Simulation summary

Q: What does DD-PBE0 on HSE06 geometries give for a defect pair of the vacancy and a substitutional S impurity (v_Ge–S_Ge) in diamond-cubic germanium (at the measured lattice, charge -1, spin 1/2, about Cs symmetry, nucleus: Ge with 4 Ge at 2.46 to 2.53 Å, 2.53 Å from the atom with the most spin, mean of 2 alike) (remark: probably depends on the cell's size; sensitive to the k-mesh)?
A: The spin density integrated over the atom's Voronoi cell is 0.061 electrons.